Simulation summary

At the PBE disordered spins, mean field level, tetragonal Sn$_2$PtMn$_5$ (P4/mmm, tetragonal) (transition: Néel) shows a Néel temperature in the mean-field approximation from disordered local moments of 276 K. At the r²SCAN disordered spins, mean field level, orthorhombic Fe$_2$BaO$_4$ (Ama2, orthorhombic) (transition: Néel) shows a Néel temperature in the mean-field approximation from disordered local moments of 1736 K.